- Al$_2$Fe$_3$Sn in P$\bar{3}$m1: hybrid DFT (HSE06) net magnetization 1.16 Bohr magnetons per atom
- D03 Mn$_3$Si, uniaxial [001] strain of -2.4%: WC net magnetization 0.30 Bohr magnetons per atom